First-principles data

When K3SbO4 (Imm2) is calculated with HSE06 (remark: doubtful: a label or description may not fit the structure that was computed), the K-site bond distance averaged over the first neighbor shell is 3.035 angstrom.